DFT results

Hf₄ZrNbN₆ in P3m1; PET-OMat-S (machine-learned potential); lowest optical phonon at the zone centre (negative if imaginary) 69.47 cm⁻¹
AuAlTe₂ in P3m1; SevenNet-0 (machine-learned potential); lowest optical phonon at the zone centre (negative if imaginary) 33.79 cm⁻¹
InGaAlP3 in Imm2, +2% biaxial strain in the (001) plane; DFT-PBE; lowest optical phonon at the zone centre (negative if imaginary) 76.50 cm⁻¹
ordered Cd₀.₅Hg₀.₅Te in P3m1, -1% [112̄0] uniaxial strain; PET-OMAD-S (machine-learned potential); lowest optical phonon at the zone centre (negative if imaginary) 19.44 cm⁻¹
LiSbSe₂ in Cm; PET-MAD-S 1.6 (machine-learned potential); lowest optical phonon at the zone centre (negative if imaginary) -27.09 cm⁻¹
InBN2 in R-3m; PET-MAD-S 1.6 (machine-learned potential); lowest optical phonon at the zone centre (negative if imaginary) -549.2 cm⁻¹
GeSi3 in P-4m2, -1% biaxial strain in the (100) plane; GFN1-xTB (tight binding); lowest optical phonon at the zone centre (negative if imaginary) 96.30 cm⁻¹
AlAgO₃ in Pm3̄m; DFT-PBEsol; lowest optical phonon at the zone centre (negative if imaginary) -328.4 cm⁻¹
La2ScFeO6 in P4/mmm; MACE-MPA-0 (machine-learned potential); lowest optical phonon at the zone centre (negative if imaginary) -131.4 cm⁻¹
Si-XII; PET-OMAD-S (machine-learned potential); lowest optical phonon at the zone centre (negative if imaginary) 115.2 cm⁻¹
Na3ClI2 in P-3m1; DFT (LDA); lowest optical phonon at the zone centre (negative if imaginary) 52.43 cm⁻¹
ordered Ge₀.₂₅Si₀.₇₅O₂ in C2; DFT (LDA); lowest optical phonon at the zone centre (negative if imaginary) 83.05 cm⁻¹
MgSe in P6₃mc; DFT-PBE; lowest optical phonon at the zone centre (negative if imaginary) 42.32 cm⁻¹
TiSSe, sheet; PET-OMAD-S (machine-learned potential); lowest optical phonon at the zone centre (negative if imaginary) 123.0 cm⁻¹
rutile GeO₂ in P4₂/mnm, pressurized to 5 GPa; DFT-PBE; lowest optical phonon at the zone centre (negative if imaginary) 142.0 cm⁻¹
Zn₂HgS₂Se in Cm; MACE-MPA-0 (machine-learned potential); lowest optical phonon at the zone centre (negative if imaginary) 39.79 cm⁻¹
ScMnO₃ in R3̄c; MACE-MPA-0 (machine-learned potential); lowest optical phonon at the zone centre (negative if imaginary) -233.0 cm⁻¹
calcite-type ScBO₃, pressurized to 6 GPa; DFT-PBE; lowest optical phonon at the zone centre (negative if imaginary) 173.6 cm⁻¹; mean electronic relative permittivity 3.910
In4Se3S in P3m1; PET-OMat-S+D3(BJ) (machine-learned potential); lowest optical phonon at the zone centre (negative if imaginary) 17.16 cm⁻¹
AlN, sheet; MACE-MPA-0 (machine-learned potential); lowest optical phonon at the zone centre (negative if imaginary) 333.5 cm⁻¹
Sr2BiNbO6 in Pmm2; SevenNet-0 (machine-learned potential); lowest optical phonon at the zone centre (negative if imaginary) -84.66 cm⁻¹
WC-type NbN, (0001) in-plane biaxial strain of +2%; DFT-PBEsol; lowest optical phonon at the zone centre (negative if imaginary) 499.5 cm⁻¹
NaLuO₂ in I4₁/amd, +2.25% (001) biaxial strain, out-of-plane dimension fixed; DFT-PBE; lowest optical phonon at the zone centre (negative if imaginary) 90.58 cm⁻¹; mean electronic relative permittivity 3.651; long-wavelength refractive index (mean over directions) 1.911; birefringence (extraordinary less ordinary index) 0.016
ZrNF in F-43m; DFT-PBE; lowest optical phonon at the zone centre (negative if imaginary) 234.0 cm⁻¹
WS2 in P63/mmc, -1.2% biaxial strain in the (0001) plane; optB86b-vdW; lowest optical phonon at the zone centre (negative if imaginary) 26.36 cm⁻¹
PtNi₃GeSi₃ in Pm; MACE-MPA-0 (machine-learned potential); lowest optical phonon at the zone centre (negative if imaginary) 87.85 cm⁻¹
BaEuNi₄P₄ in C2/m; PET-OMat-S (machine-learned potential); lowest optical phonon at the zone centre (negative if imaginary) 53.89 cm⁻¹
Ga₄Al₂P₃As₃ in Cm; GFN1-xTB (tight binding); lowest optical phonon at the zone centre (negative if imaginary) 56.53 cm⁻¹
AuIn in P4/mmm, +2% uniaxial strain along [001]; revPBE+D3(BJ); lowest optical phonon at the zone centre (negative if imaginary) 73.94 cm⁻¹
Sn₃N₄ in I4̄3d; PET-OMAD-S (machine-learned potential); lowest optical phonon at the zone centre (negative if imaginary) 78.21 cm⁻¹
MnCo₂NiB₂ in Cm; PET-OMat-S (machine-learned potential); lowest optical phonon at the zone centre (negative if imaginary) 116.0 cm⁻¹
In2AlSb3 in I-4m2; DFT-PBEsol; lowest optical phonon at the zone centre (negative if imaginary) 38.56 cm⁻¹